{"formula": "trigonal Pb3GeSn2", "sg": "P3m1", "case": "at 6 GPa", "xc": "WC", "mean density of states in a window of roughly ±0.2 eV centred on EF [states/eV per atom]": 0.154}
{"formula": "trigonal In4AlBAs6", "sg": "P3m1", "xc": "DFT (PBEsol)", "E_f [eV atom⁻¹]": 0.0}
{"formula": "tetragonal IrCoAl2", "sg": "P4/mmm", "case": "uniaxially strained by +2% along [110], zero transverse strain", "xc": "DFT (PBEsol)", "nearest-neighbor distance averaged over all atoms [Å]": 2.499, "min. Co–1NN distance [Å]": 2.475, "distance from Co to its farthest first-shell neighbor [Å]": 2.509}
{"formula": "tetragonal Na2Y2V3O10", "sg": "I4/mmm", "xc": "PBE+U", "lattice parameter along the a axis [Å]": 3.862, "length of lattice vector c [Å]": 27.31}